Calculated properties

Task: estimate the LAK on r2SCAN geometries result for a hydroxyl's O at interstitial H (charge +1) in amorphous InGaZnO4 (remark: such values missed their lab check; a learned potential made the glass; some sites aren't minima in HSE06; some sites include a lasting rearrangement of the glass).
Answer: site-averaged ¹⁷O quadrupolar coupling magnitude abs(C_Q) over 4 sites bonded to 2 In 6.67 MHz, site-averaged magnitude of C_Q for ¹⁷O coordinated to 2 In and 1 Ga (7 sites) 5.66 MHz and site-averaged magnitude of C_Q for ¹⁷O coordinated to 1 In and 1 Ga (9 sites) 5.72 MHz